First-principles data

r2SCAN+U+rVV10 predicts that Cs2FeCl5 [P21/c, #14] has an energy above the convex hull of 65 meV/atom and a density ρ of 3.08 g/cm^3.
r2SCAN gives CePd2Zn3 [P6/mmm, #191] an absorptive part of the interband relative permittivity at 0.5 eV of 74, an absorptive part of the interband relative permittivity at 0.75 eV of 36, an absorptive part of the interband relative permittivity at 1 eV of 27, an absorptive part of the interband relative permittivity at 1.25 eV of 20, an absorptive part of the interband relative permittivity at 1.5 eV of 16 and an absorptive part of the interband relative permittivity at 2 eV of 11.
r2SCAN predicts that LaRh3SiB [Cmcm, #63] has a mean La Bader volume of 20.8 Å3, a mean Rh Bader volume of 19.6 Å3, a mean Si Bader volume of 13.0 Å3 and a mean B Bader volume of 7.4 Å3.
HSE06 gives Mn3Fe3Te2O16 [P1, #1] a calculated band gap E_g of 2.19 eV.
r2SCAN+rVV10 gives Ba3PdAs4 [Immm] an ε_1 at 633 nm of 9.3 and an imaginary permittivity ε″ at 633 nm of 8.6.
r2SCAN+U predicts that Ag2FeNpO6 [C2/m, #12] has an average volume per atom of 12.3 Å³ per atom.
r2SCAN+rVV10 gives Cs2AgBaCl5 [Cmc21, #36] an energy offset between the first and second valence bands of 0.00 eV.
HSE06 predicts that Fr2TlSbBr6 [Fm-3m, #225] has a calculated band gap E_g of 1.33 eV.